{"formula": "N3≡Ga• dangling bond near the SiO2/GaN polar-face interfaces", "case": "0.7 Å into the GaN from interface 1, the Ga face, (0001), of GaN against SiO2, total charge 0, reaction: among the atoms of Ga-F + H2O, a step that breaks Ga-O, Ga-F and O-H and forms Ga-O, Ga-O and F-H", "xc": "r²SCAN+rVV10", "remark": "one path at one site in one model; a more direct path may be much lower; an end point may not be fully relaxed; may include a change elsewhere in the stack; not checked against measurements", "ETS − EIS [eV]": 1.40}
{"formula": "dangling bond of Si3≡Si• type near the Si(001)/SiO2 interface", "case": "0.7 Å into the Si from interface 2, total charge 0, reaction: Si-H + H2O → Si-OH + H2", "xc": "RPBE", "remark": "one path at one site in one model; not checked against measurements", "ETS − EIS [eV]": 1.62, "reverse energy barrier [eV]": 1.77, "ΔE = E_final − E_initial [eV]": -0.15}
{"formula": "Si dangling bond (three O back bonds) near the interface of SiO2 with the polar faces of 4H-SiC", "case": "4.6 Å into the amorphous SiO2 from interface 1, the Si face, (0001), of 4H-SiC against SiO2, total charge 0, reaction: Si• + H2S → Si-SH + H", "xc": "r2SCAN", "remark": "one path at one site in one model; not checked against measurements", "ETS − EIS [eV]": 0.29, "reverse energy barrier [eV]": 0.05, "ΔE = E_final − E_initial [eV]": 0.24}
{"formula": "a regular Si-N bond near the interface of Si3N4 on the polar faces of Al0.25Ga0.75N", "case": "1.1 Å into the amorphous Si3N4 from interface 2, the N face, (000-1), of Al0.25Ga0.75N against Si3N4, total charge 0, reaction: Si-N + H2O → Si-OH + H-N", "xc": "HISS", "remark": "one path at one site in one model; the bonds that change differ from those named; an end point may not be fully relaxed; may include a change elsewhere in the stack; more than one step, with one saddle converged; not checked against measurements", "ETS − EIS [eV]": 1.90}